Calculated properties

1. the reaction cyclo[C(CH3)(NCH3)N(CH3)Si]* → SiC(CH3)(NCH3)2* on Ni/Si-terminated NiSi(010) (axes b < a < c): rev-vdW-DF2 (remark: the barrier may be far too high, as the path may not begin at the reactant's lowest pose) length of the breaking Si-N bond in the transition state 2.21 angstrom, ν‡ (magnitude of the imaginary frequency, fixed slab) 127 cm^-1, Q_ads^TS (Bader, net) -0.97 e, E_ZPE(TS) − E_ZPE(IS) -0.03 eV